Calculated properties

Q: What does PBEsol give for InSc2N3 [P-3m1] (in the unit cell of YSc2N3)?
A: The mean distance to the nearest neighbour is 2.284 Å and the mean distance from the In site to its 6 nearest neighbours is 2.347 Å.

Task: estimate the PBE result for LiCl [P63mc] (+1.6% uniaxial strain along [0001]).
Answer: lowest optical phonon at the zone centre (negative if imaginary) 71.70 cm⁻¹ and mean electronic relative permittivity 2.451
In experiments on unstrained LiCl (NaCl structure, Fm-3m), the electronic permittivity is 2.75 (290 K).